Calculations on tetragonal Hg4SSe2Te (space group I-42m, #121) with HISS yield a computed energy gap of 0.2 eV.